DFT results

According to hybrid DFT (HSE06), Pd on the Ga site (Pd_Ga) in GaN (defect charge 0, electron spin 3/2, point symmetry close to C_3v) has a total spin population on the Ga atoms of 0.06 electrons, a total spin population on the N atoms of 1.49 electrons and a total spin population on the Pd atoms of 1.45 electrons.

According to r²SCAN on HSE06 geometries, Pd on the Ga site (Pd_Ga) in monoclinic Ga₂O₃ (net charge 0, electron spin 1/2, host Ga site with 6 bonds to O averaging 2.00 Å, symmetry close to C1) has a total spin population on the Ga atoms of 0.01 electrons, a total spin population on the O atoms of 0.37 electrons and a total spin population on the Pd atoms of 0.62 electrons.

At the PBEsol on HSE06 geometries level, Si on Ga's site next to interstitial H in zinc-blende GaP (F-43m) (charge +1, spin 1/2, about C3v symmetry) (remark: this charge is never the stable one) shows a total spin population on the Ga atoms of 0.13 electrons, a total spin population on the H atoms of 0.14 electrons, a total spin population on the P atoms of 0.53 electrons and a total spin population on the Si atoms of 0.20 electrons.

According to r²SCAN on HSE06 geometries, the Hf-Zn pair (Hf_In–Zn_Ga) in GaInO₄Zn (P2/m, #10) (Ga/Zn row ordering, q = +1, S = 1/2, In site with 6 O neighbors at 2.19 Å on average, near-Cs symmetry) has a total spin population on the Ga atoms of -0.01 electrons, a total spin population on the Hf atoms of 0.00 electrons, a total spin population on the In atoms of 0.00 electrons, a total spin population on the O atoms of 0.98 electrons and a total spin population on the Zn atoms of 0.04 electrons.